First-principles data

At the DFT (r2SCAN) level, tetragonal MnNdSiH (P4/nmm) shows a formation enthalpy of -0.69 eV atom⁻¹. At the DFT (r2SCAN) level, tetragonal Fe2RaAsP (I4mm) shows a formation enthalpy of -0.68 eV atom⁻¹.